First-principles data

B<sub>14</sub>Ba<sub>4</sub>O<sub>31</sub>Pb<sub>2</sub>Zn<sub>4</sub> (#1)
functional: DFT (r2SCAN)
bulk modulus: 57 GPa